| formula | symmetry | functional | remark | mixing enthalpy with respect to Pm3̄m VW and Pm3̄m VFe [meV per atom] |
|---|---|---|---|---|
| V2FeW | P4/mmm | RPA@PBEsol | doubtful: it includes the strain energy of another functional's geometry | -5.468 |